1. HfO₂ (hafnium dioxide) in No. 29, yttrium substituting for hafnium: DFT-HSE06 (remark: the host's gap may be too narrow; not checked against measurements) ε(1-/1+) − Ev 0.75 eV, Ec − ε(1-/1+) 5.33 eV